We ran GGA-PBE on SrSnTi2O6 (space group I-42m) (remark: without LO-TO splitting) and found that its highest zone-center phonon is 773 cm⁻¹.
When Mg2Zn3S4Se (space group R3m) (in the Cd2Zn3S4Se lattice) is calculated with GGA-PBEsol (remark: without LO-TO splitting), the highest zone-center phonon is 382 cm⁻¹.
We ran GGA-PBEsol on MgHgS2 (space group R3m) (under biaxial strain of -3% in the (0001) plane) (remark: without LO-TO splitting) and found that its highest zone-center phonon is 349 cm⁻¹.
We ran GGA-PBE on CsCl-type LiHg (space group Pm-3m) (on the lattice of LiIn) (remark: without LO-TO splitting) and found that its highest zone-center phonon is 211 cm⁻¹.